formula & system & functional & remark & result \\
\hline
all-amorphous Al$_2$O$_3$-on-In$_3$GaZn$_2$O$_8$ stack & In atom (bonded to 5 O at 2.06 to 2.38 Å; 3.8 Å from the defect's centre; 5.0 Å into the amorphous In3GaZn2O8 from the interface) at an O vacancy with added 2 H (charge +4; 2.0 Å into the amorphous In3GaZn2O8 from the interface) in a stack & HSE06 ΔSCF & atoms' shifts narrowly missed their lab check; one small model of the interface; includes a wider rearrangement of the stack; the passivant doesn't stay bonded at the defect & In 3d binding energy shift with respect to the same atom without the defect 1.47 eV \\
overlayer of HfO$_2$ on (001)-oriented InP terminated by indium atoms & In atom (bonded to 4 P at 2.54 to 2.55 Å; 6.5 Å into the InP from the interface) in a stack & r²SCAN ΔSCF on HSE06 geometries & atoms' shifts narrowly missed their lab check; one small model of the interface & In 3d core-level shift with respect to the mean binding energy in the InP interior 0.00 eV \\
InGaZnO$_4$ (amorphous, quench rate = 270 K/ps) & In atom (neighbours O at 2.11, 2.19, 2.21, 2.23 and 2.41 Å; H at 1.76 Å; nearest metal Ga at 3.01 Å; 1.76 Å from the defect) at interstitial H (charge -1; as H on metal; nearest metals In at 1.8 Å, In at 2.8 Å, Zn at 3.1 Å, Ga at 3.1 Å and Zn at 3.3 Å) & HSE06 ΔSCF on r²SCAN geometries & not checked against measurements; a learned potential made the glass; usually not the lowest form at this charge; without the cell's charged background, about 0.2 eV higher per unit of positive charge & ΔBE(In 3d) relative to the In mean in the defect-free film -0.71 eV \\
non-crystalline In–Ga–Zn oxide with [In]:[Ga]:[Zn] = 2:1:3 & metal with a share of the trapped electrons at interstitial H (charge -1; with two electrons trapped on metals) & LAK ΔSCF on r²SCAN geometries & not checked against measurements; a learned potential made the glass; without the cell's charged background, about 0.2 eV higher per unit of positive charge; some sites may ionize in a larger cell; most sites include a lasting rearrangement of the glass; most sites are probably less stable than at charge +1 & average In 3d chemical shift at 6 indium sites from the mean indium binding energy in the defect-free film -0.27 eV; lowest In 3d binding energy shift among 6 In sites with respect to the In average in the defect-free film -0.66 eV; highest indium 3d binding-energy shift among the 6 sites occupied by indium, with that element's mean in the defect-free film taken as zero 0.16 eV \\
non-crystalline In–Ga–Zn oxide with [In]:[Ga]:[Zn] = 2:1:1 & In atom (with a share of the trapped electrons; neighbours O at 2.11, 2.12 and 2.21 Å; nearest metal Zn at 2.66 Å; 4.05 Å from the defect) at interstitial H (charge -1; as a hydroxyl; nearest metals Zn at 2.5 Å, Zn at 2.6 Å, In at 2.6 Å, In at 2.8 Å and Ga at 2.8 Å) & LAK ΔSCF on r²SCAN geometries & not checked against measurements; a learned potential made the glass; metals trap two of the electrons, and in HSE06 such forms are almost never as stable as charge +1; includes a lasting rearrangement of the glass; without the cell's charged background, about 0.2 eV higher per unit of positive charge & ΔBE(In 3d) relative to the In mean in the defect-free film -0.16 eV \\
amorphous oxide of In and Ga in the atomic ratio 1:1 & In atom (with a share of the trapped electrons; neighbours O at 2.09, 2.18, 2.24 and 2.36 Å; nearest metal In at 2.98 Å; 1.72 Å from the defect) at an O vacancy (charge 0; the missing O was bonded to 3 In; nearest metals In at 1.7 Å, In at 1.9 Å, In at 2.6 Å, Ga at 3.4 Å and Ga at 3.5 Å) & HSE06 ΔSCF on r²SCAN geometries & not checked against measurements; a learned potential made the glass & ΔBE(In 3d) relative to the In mean in the defect-free film -0.20 eV \\
amorphous oxide of In and Zn in the atomic ratio 2:1 & In atom (with a share of the trapped electrons; neighbours O at 2.19, 2.20, 2.30, 2.32 and 2.32 Å; nearest metal In at 3.04 Å; 2.42 Å from the defect) at interstitial H (charge -1; as a hydroxyl; nearest metals In at 2.3 Å, Zn at 2.3 Å, In at 2.4 Å, In at 2.5 Å and In at 2.9 Å) & LAK ΔSCF on r²SCAN geometries & not checked against measurements; a learned potential made the glass; it may ionize in a larger cell; metals trap two of the electrons, and in HSE06 such forms are almost never as stable as charge +1; includes a lasting rearrangement of the glass; without the cell's charged background, about 0.2 eV higher per unit of positive charge & ΔBE(In 3d) relative to the In mean in the defect-free film -0.36 eV \\
amorphous oxide of In and Ga in the atomic ratio 3:1 & In atom (with a share of the trapped electrons; neighbours O at 2.11, 2.20, 2.24 and 2.31 Å; nearest metal In at 2.71 Å; 4.65 Å from the defect) at an O vacancy holding one H (charge -1; as H on metal; the missing O was bonded to 2 In and 2 Ga; nearest metals Ga at 2.0 Å, In at 2.2 Å, In at 2.4 Å, Ga at 2.5 Å and Ga at 3.3 Å) & r²SCAN ΔSCF & not checked against measurements; a learned potential made the glass; it may ionize in a larger cell; metals trap two of the electrons, and in HSE06 such forms are almost never as stable as charge +1; includes a lasting rearrangement of the glass; without the cell's charged background, about 0.2 eV higher per unit of positive charge & ΔBE(In 3d) relative to the In mean in the defect-free film -0.79 eV \\
amorphous oxide of In and Zn in the atomic ratio 1:3 & In atom (with a share of the trapped electrons; neighbours O at 2.11, 2.24, 2.26 and 2.44 Å; nearest metal Zn at 2.74 Å; 1.89 Å from the defect) at an O vacancy (charge 0; the missing O was bonded to 1 In and 3 Zn; nearest metals Zn at 1.7 Å, In at 1.9 Å, Zn at 2.1 Å, Zn at 2.4 Å and Zn at 3.2 Å) & LAK ΔSCF on r²SCAN geometries & not checked against measurements; a learned potential made the glass; it may ionize in a larger cell & ΔBE(In 3d) relative to the In mean in the defect-free film -0.50 eV \\
non-crystalline In–Ga–Zn oxide with [In]:[Ga]:[Zn] = 1:2:1 & In atom (with a share of the trapped electrons; neighbours O at 2.16, 2.16 and 2.17 Å; nearest metal Ga at 2.75 Å; 1.55 Å from the defect) at an O vacancy (charge 0; the missing O was bonded to 1 In and 2 Ga; nearest metals In at 1.6 Å, Ga at 1.7 Å, Ga at 2.1 Å, Ga at 3.5 Å and Ga at 3.7 Å) & HSE06 ΔSCF on r²SCAN geometries & not checked against measurements; a learned potential made the glass & ΔBE(In 3d) relative to the In mean in the defect-free film -0.82 eV \\
non-crystalline In–Ga–Zn oxide with [In]:[Ga]:[Zn] = 2:1:2 & In atom (with a share of the trapped electrons; neighbours O at 2.10, 2.14, 2.16 and 2.47 Å; nearest metal Ga at 2.65 Å; 2.58 Å from the defect) at interstitial H (charge -1; as a hydroxyl; nearest metals Zn at 2.3 Å, In at 2.5 Å, Zn at 2.5 Å, In at 2.6 Å and Ga at 2.7 Å) & r²SCAN ΔSCF & not checked against measurements; a learned potential made the glass; it may ionize in a larger cell; metals trap two of the electrons, and in HSE06 such forms are almost never as stable as charge +1; includes a lasting rearrangement of the glass; without the cell's charged background, about 0.2 eV higher per unit of positive charge & ΔBE(In 3d) relative to the In mean in the defect-free film -0.89 eV \\
non-crystalline In–Ga–Zn oxide with [In]:[Ga]:[Zn] = 4:2:3 & In atom (neighbours O at 2.01, 2.08 and 2.08 Å; H at 1.83 Å; nearest metal Ga at 3.17 Å; 1.83 Å from the defect) at an O vacancy holding one H (charge -1; as H on metal; the missing O was bonded to 2 In and 2 Zn; nearest metals In at 2.1 Å, Zn at 2.2 Å, Zn at 2.3 Å, In at 2.4 Å and In at 2.8 Å) & LAK ΔSCF on r²SCAN geometries & not checked against measurements; a learned potential made the glass; it may ionize in a larger cell; metals trap two of the electrons, and in HSE06 such forms are almost never as stable as charge +1; without the cell's charged background, about 0.2 eV higher per unit of positive charge & ΔBE(In 3d) relative to the In mean in the defect-free film 0.51 eV \\
c-In$_2$O$_3$ & substitutional N impurity at the O site next to an In-site vacancy, charge +2, on the In site with 6 O at 2.13 to 2.23 Å, atom: In with 5 O at 2.07 to 2.17 Å, 2.3 Å from the defect & PBEsol ΔSCF on r²SCAN geometries & such values missed their lab check, which had only other elements & In 3d BE shift referenced to the same crystallographic site in the pristine host 1.06 eV; In 3d core-level shift with respect to the site-averaged pristine bulk value 1.07 eV \\
non-crystalline In–Ga–Zn oxide with [In]:[Ga]:[Zn] = 1:3:2 & In atom (neighbours O at 2.09, 2.11, 2.16, 2.16, 2.24 and 2.32 Å; nearest metal Ga at 2.91 Å), no defects, quench #3 & r²SCAN ΔSCF & not checked against measurements; a learned potential made the glass & ΔBE(In 3d) relative to the In mean in the defect-free film -0.23 eV \\
In1 P1 & substitutional Si impurity at the P site, charge -1, atom: In with 1 Si at 2.53 Å and 3 P at 2.58 Å, 2.5 Å from the defect & r²SCAN ΔSCF & such values missed their lab check, which had only other elements; one k-point can split like atoms by about 0.3 eV & ΔBE(In 3d) vs. defect-free bulk -0.61 eV; initial-state In 3d binding-energy shift with respect to the pristine crystal -0.55 eV; final-state term of the In 3d CLS (referenced to the defect-free bulk) -0.06 eV \\
non-crystalline In–Ga–Zn oxide with [In]:[Ga]:[Zn] = 5:1:6 & In atom (with a share of the trapped electrons; neighbours O at 2.07, 2.11 and 2.14 Å; H at 2.40 Å; nearest metal In at 2.79 Å; 2.09 Å from the defect) at an O vacancy holding one H (charge -1; as H on metal; the missing O was bonded to 2 In and 2 Zn; nearest metals Zn at 2.0 Å, Zn at 2.1 Å, In at 2.1 Å, In at 2.3 Å and In at 3.7 Å) & HSE06 ΔSCF on r²SCAN geometries & not checked against measurements; a learned potential made the glass; metals trap two of the electrons, and in HSE06 such forms are almost never as stable as charge +1; includes a lasting rearrangement of the glass; without the cell's charged background, about 0.2 eV higher per unit of positive charge & ΔBE(In 3d) relative to the In mean in the defect-free film -0.16 eV \\